Simulation summary

C2NbTa in P-6 / DFT (PBE) / density of states within about 0.4 eV of the Fermi energy 0.511 states/eV per atom
CdMnO4Zn2 in Pm, on the lattice of MgCdZn2O4 / DFT (PBE) / magnetization M 0.61 μ_B/atom
lead(II) sulfide in Fm-3m, on the lattice of BaS / hybrid DFT (HSE06) / theoretical minimum vertical band gap 1.532 eV; vs experiment: unstrained PbS (rocksalt, Fm-3m): smallest direct gap = 0.41 eV (300 K, direct)
BaCdMn2O6 in P-6m2 / PET-OMat-S (machine-learned potential) (remark: without LO-TO splitting) / highest optical phonon frequency at Γ 646 cm-1
Co2Fe2MnNi7 in Pmmm / SCAN / magnetization M 1.47 μ_B/atom
In2N4ScY in Pmmm / PET-MAD-S 1.6 (machine-learned potential) (remark: without LO-TO splitting) / highest optical phonon frequency at Γ 585 cm-1
CoNi3Si8 in Cmmm / MACE-MPA-0 (machine-learned potential) / average volume per atom 13.3 A^3/atom
IGZO in R3m, -1% uniaxial strain along [11-20] / AM05 (remark: doubtful) / directionally averaged hole effective mass (harmonic mean) 1.032 m_0
BVO in P2/m / MACE-MPA-0 (machine-learned potential) (remark: doubtful: it relaxed to a cell whose proportions differ from the given one's by over 8%) / isotropic shear modulus μ (Hill approximation) 70.08 GPa / E_Hill 184.1 GPa / VRH Poisson's ratio 0.313 / polycrystalline P-wave velocity 6.092 km s⁻¹ / transverse sound velocity v_t of the polycrystalline aggregate 3.177 km s⁻¹ / θ_D from the mean sound velocity 451.1 K
CdSSe2Zn2 in Cm, +1% uniaxial strain along [100] / Stillinger-Weber (force field) / E_strain 0.694 meV atom⁻¹ / uniaxial stress (tension positive) 0.965 GPa
Cl3LiNb in P63/mmc / SevenNet-l3i5 (machine-learned potential) / C44 3.64 GPa
Zr3HfO8 in P-43m / DFT (PBEsol) / ε_∞ (isotropic average) 5.555 / n_∞ (orientational average) 2.357 / birefringence Δn (n_e − n_o) 0.000
As3BiGa12P6Sb2 in P1 / DFT (PBE) (remark: doubtful: it includes the strain energy of another functional's geometry) / formation energy per atom -0.25 eV per atom
cubic Ba2BiTaO6 in Fm-3m, -0.75% uniaxial strain along [001] / DFT (PBE) / directionally averaged hole effective mass (harmonic mean) 0.365 m_0 / E_strain 0.727 meV atom⁻¹ / uniaxial stress (tension positive) -1.744 GPa
N2TaW in P3m1 / DFT-LDA / average volume per atom 12.0 A^3/atom
CuRu in R-3m / DFT (PBEsol) / formation energy per atom 0.31 eV per atom
HfO6Sr2Zr in P4/mmm / RPBE / theoretical electronic band gap 3.52 eV
MoS4W, isolated sheet / PET-OMat-S (machine-learned potential) (remark: without LO-TO splitting) / highest optical phonon frequency at Γ 448 cm-1
MnO6Sr2Ti in P4/mmm / DFT (r2SCAN) (remark: not the ground state) / magnetization M 0.30 μ_B/atom
Al4SSe3 in P3m1, +1% uniaxial strain along [11-20], other dimensions held / PBE+D3(BJ) / mean nearest-neighbour distance 2.420 Å / minimum distance from Se to its nearest neighbors 2.442 Å / d_max from Se to its first coordination shell 2.447 Å
GaN5Sc4 in C2/m, -2% biaxial strain in the (100) plane / PET-OMat-S (machine-learned potential) / E_strain 11.80 meV atom⁻¹ / mean biaxial stress (tension positive) -8.746 GPa
LiSbSe2 in Cm, +1.5% biaxial strain in the (001) plane / DFT-LDA / length of lattice vector a 5.701 Å / lattice constant b 5.698 Å / length of lattice vector c 5.609 Å / mass per unit volume 5.226 g/cm^3 / mean nearest-neighbour distance 2.622 Å / minimum distance from Sb to its nearest neighbors 2.539 Å
O8Si3Sn in Cmmm, +1.2% uniaxial strain along [100] / SCAN / average volume per atom 8.8 A^3/atom
AlCdInO4 in R3m, +2.25% shear strain between [11-20] and [0001] / DFT (PBE) / E_strain 0.552 meV atom⁻¹ / σ_shear 0.642 GPa